At the r2SCAN+rVV10 level, a single F adatom on the Rh(100) surface (remark: not checked against measurements; the program warned about an electronic state) shows an adsorption energy from the free atom (negative if bound) of -3.987 eV.

At the r2SCAN+rVV10 level, a single In adatom on the Ag(111) surface (remark: this method missed its lab check on metal adatoms) shows an adsorption energy from the free atom (negative if bound) of -2.413 eV.

At the RPBE level, one W adatom on the Ti(0001) surface biaxially compressed by 1.5% (remark: the same calculation in r2SCAN+rVV10 missed its lab check on metal adatoms; functionals disagree on its spin) shows an adsorption energy from the free atom (negative if bound) of -5.441 eV.

At the GGA-PBEsol level, a lone Co adatom on a single pseudomorphic Co layer supported on Ru(0001) (remark: the same calculation in r2SCAN+rVV10 missed its lab check on metal adatoms; it's partly embedded in the top layer; the added element's arrangement is assumed) shows an adsorption energy from the free atom (negative if bound) of -4.901 eV.

According to GGA-PBEsol, a single Ga adatom on Ir(100) (remark: the same calculation in r2SCAN+rVV10 missed its lab check on metal adatoms) has an adsorption energy from the free atom (negative if bound) of -5.069 eV.

According to RPBE, a single Hf adatom on the W(100) surface (remark: the same calculation in r2SCAN+rVV10 missed its lab check on metal adatoms) has an adsorption energy from the free atom (negative if bound) of -6.390 eV.

At the RPBE level, a single Pb adatom on the Fe(100) surface (remark: the same calculation in r2SCAN+rVV10 missed its lab check on metal adatoms) shows an adsorption energy from the free atom (negative if bound) of -3.205 eV.

According to RPBE, the Co monomer on a monolayer of Ir strained pseudomorphically to Cu(111) (remark: the same calculation in r2SCAN+rVV10 missed its lab check on metal adatoms; probably depends on the cell's size; the added element's arrangement is assumed) has an adsorption energy from the free atom (negative if bound) of -3.405 eV.

At the r2SCAN+rVV10 level, a single F adatom on the Mg(0001) surface (remark: not checked against measurements) shows an adsorption energy from the free atom (negative if bound) of -5.974 eV.

At the GGA-PBEsol level, an isolated Y atom on a single WSe₂ layer (remark: the same calculation in r2SCAN+rVV10 missed its lab check on metal adatoms; a closer site of lower spin may have been missed) shows an adsorption energy from the free atom (negative if bound) of -1.869 eV.

At the rev-vdW-DF2 level, a single Na adatom on Si(100)-(2×1), with one H on each dimer atom (remark: the same calculation in r2SCAN+rVV10 missed its lab check on metal adatoms) shows an adsorption energy from the free atom (negative if bound) of -0.891 eV.

According to GGA-PBEsol, a single Cu adatom on Al(111) with 0.25 ML Pd substituted into the top layer (remark: the same calculation in r2SCAN+rVV10 missed its lab check on metal adatoms; a lower site may have been missed; the adatom is metastable, as it's lower once it enters or rearranges the surface; the adatom is partly embedded, or the surface buckles under it; probably depends on the cell's size; the added element's arrangement is assumed) has an adsorption energy from the free atom (negative if bound) of -3.725 eV.

According to r2SCAN+rVV10, Cu on Pt(111)-supported pseudomorphic bilayer Ag (one adatom) (remark: this method missed its lab check on metal adatoms; the slab's magnetism may be an artefact; the added element's arrangement is assumed) has an adsorption energy from the free atom (negative if bound) of -2.810 eV.

According to HSE06+D3(BJ)//r2SCAN+rVV10, an adsorbed Pd monomer on clean α-Al₂O₃(0001) (remark: the same calculation in r2SCAN+rVV10 missed its lab check on metal adatoms) has an adsorption energy from the free atom (negative if bound) of -1.544 eV.

At the r2SCAN+rVV10 level, a single germanium adatom supported on monolayer HfS₂ in the 1T phase (remark: not checked against measurements; may depend on the cell and k-mesh) shows an adsorption energy from the free atom (negative if bound) of -2.024 eV.

At the RPBE level, a single W adatom on bare CoSi2(111), ending in a Si-Co-Si trilayer (remark: the same calculation in r2SCAN+rVV10 missed its lab check on metal adatoms) shows an adsorption energy from the free atom (negative if bound) of -6.869 eV.